formula, space group, system, theory, volume [Å^3/atom]
BeZn2Se2Te, "P3m1, no. 156", -, DFT (r2SCAN), 22.7
intermetallic Mg4Ta2Pd3Pt3, "P4/mmm, no. 123", -, vdW-DF-C09, 15.6
intermetallic CoNi3Cu2, "P3m1, no. 156", -, MACE-MPA-0 (machine-learned potential), 11.3
CsCuF6 (cesium copper fluoride), "R-3, no. 148", -, PET-OMAD-S (machine-learned potential), 16.5
As4GeS8, "F-43m, no. 216", at 3 GPa, hybrid DFT (HSE06), 21.2
TaNbN2 (tantalum niobium nitride), "P3m1, no. 156", -, LAK, 13.4
Sr2Mn3Sb2O2, "I4/mmm, no. 139", FM state, DFT (r2SCAN), 20.2
VMnCoGe (vanadium manganese cobalt germanide), "P4mm, no. 99", -, DFT (PBEsol), 11.5
YV2Ru3, P4/mmm, -, DFT (PBEsol), 15.1
CoAg7, I4/mmm, -, DFT (PBEsol), 16.0
Mg2TiSiN4, "Pmc21, no. 26", -, TM, 11.4
La4ZnAg5, Amm2, -, HISS, 26.7
CoGe2 (cobalt germanide), "P42/mnm, no. 136", -, PET-OMat-S (machine-learned potential), 17.0
Ba2HgMoO6 (barium mercury molybdenum oxide), "I4/m, no. 87", -, hybrid DFT (HSE06), 14.9
CsLaSTe, "R3m, no. 160", -, CHGNet 0.3.0 (machine-learned potential), 37.8
intermetallic Co2CuAl, "P4/mmm, no. 123", -, MACE-MPA-0 (machine-learned potential), 11.5